(Sr, Mo) co-doped monoclinic HfO2 (P21/c) with 6.25% Sr and 6.25% Mo on the cation sites (σ = 0, single SQS configuration, Hf28Sr2Mo2O64) was studied in r2SCAN+rVV10, where its effective coordination number of strontium equals 6.7, its average bond length of Sr equals 2.365 Å, its effective coordination number of hafnium equals 6.6, its average bond length of Hf equals 2.125 Å, its effective coordination number of molybdenum equals 5.9 and its average bond length of Mo equals 1.956 Å.